Simulation summary

DFT (r2SCAN) run on tetragonal GdNi2As2 (#139) finished: maximum magnetic moment on an individual atom = 7.07 Bohr magnetons, magnetization = 0.00 T, Fermi-level spin polarization magnitude = 0.0 %, min(E_non-FM) − E_FM = -5 meV per magnetic atom
r²SCAN+U run on orthorhombic NiMnF4 (#26) finished: maximum magnetic moment on an individual atom = 4.24 Bohr magnetons, magnetization = 0.46 T, min(E_non-FM) − E_FM = -14.4 meV per magnetic atom
DFT (r2SCAN) run on LaSi (Cmcm) finished: maximum magnetic moment on an individual atom = 0.16 Bohr magnetons, magnetization = 0.00 T, Fermi-level spin polarization magnitude = 0.0 %, min(E_non-FM) − E_FM = -13.9 meV per magnetic atom
r²SCAN+U run on monoclinic Lu2CoRuO6 (#11) finished: maximum magnetic moment on an individual atom = 2.51 Bohr magnetons, magnetization = 0.00 T, min(E_non-FM) − E_FM = -35 meV per magnetic atom
DFT (r2SCAN) run on hexagonal Mn3Pt (#194) finished: maximum magnetic moment on an individual atom = 3.95 Bohr magnetons, magnetization = 0.73 T, Fermi-level spin polarization magnitude = 22 %, min(E_non-FM) − E_FM = -209 meV per magnetic atom [experimental value: Mn3Pt (phase not stated): ordered moment = 3 μB (for Mn, 77 K, atomically ordered)]
r²SCAN+rVV10 run on tetragonal RbFeZnAs2 (#131) finished: maximum magnetic moment on an individual atom = 3.25 Bohr magnetons, magnetization = 0.00 T, min(E_non-FM) − E_FM = -397 meV per magnetic atom
r²SCAN+U run on monoclinic RbCuFeF7 (#4) finished: maximum magnetic moment on an individual atom = 3.97 Bohr magnetons, magnetization = 0.25 T, min(E_non-FM) − E_FM = 2 meV per magnetic atom
r²SCAN+U run on Dy2VO5 (P21/c) (remark: 4f moments left out) finished: maximum magnetic moment on an individual atom = 0.71 Bohr magnetons, magnetization = 0.00 T, min(E_non-FM) − E_FM = -2 meV per magnetic atom
r²SCAN+D4 run on NbNI (P4/nmm) finished: maximum magnetic moment on an individual atom = 0.24 Bohr magnetons, magnetization = 0.00 T, Fermi-level spin polarization magnitude = 0.0 %, min(E_non-FM) − E_FM = -1 meV per magnetic atom
r²SCAN+U run on cubic Ba2InUO6 (#225) finished: maximum magnetic moment on an individual atom = 0.88 Bohr magnetons, magnetization = 0.00 T, min(E_non-FM) − E_FM = -1 meV per magnetic atom
DFT (r2SCAN) run on cubic Cr2WN4 (#227) finished: maximum magnetic moment on an individual atom = 2.35 Bohr magnetons, magnetization = 0.00 T, min(E_non-FM) − E_FM = -135 meV per magnetic atom
r²SCAN+rVV10 run on trigonal VSeCl (#164) (remark: the magnetic order is undecided) finished: maximum magnetic moment on an individual atom = 1.83 Bohr magnetons, magnetization = 0.00 T, min(E_non-FM) − E_FM = 0.0 meV per magnetic atom
DFT (r2SCAN) run on orthorhombic CdCr2Se3S (#44) finished: maximum magnetic moment on an individual atom = 2.88 Bohr magnetons, magnetization = 0.46 T
r²SCAN+rVV10 run on trigonal CsPbCo2O6 (#149) finished: maximum magnetic moment on an individual atom = 0.85 Bohr magnetons, magnetization = 0.00 T
DFT (r2SCAN) run on orthorhombic K2CrMnAs2 (#49) finished: maximum magnetic moment on an individual atom = 4.02 Bohr magnetons, magnetization = 0.00 T, Fermi-level spin polarization magnitude = 0.0 %, min(E_non-FM) − E_FM = -175 meV per magnetic atom
r²SCAN+U run on triclinic Sr2Fe6O11 (#1) finished: maximum magnetic moment on an individual atom = 3.94 Bohr magnetons, magnetization = 0.00 T, min(E_non-FM) − E_FM = -280 meV per magnetic atom